Computed values

| Formula | Space group | Case | Functional | Remark | b(⁹¹Zr) (axial hf coupling, A∥ = a + 2b) [MHz] |
|---|---|---|---|---|---|
| monoclinic ZrO2 | P21/c, #14 | Zr_i center, charge +3, spin 1/2, about C1 symmetry, nucleus: Zr with 7 O at 2.03 to 2.38 Å and 1 Zr at 2.57 Å, part of the defect and with the most spin | r2SCAN on HSE06 geometries | hardly checked against measurements for such a metal; the orbital term is left out, and may be large; the isotropic part lacks core polarization; in a test radical the isotropic part was over 25% off the all-electron value | -17.1 |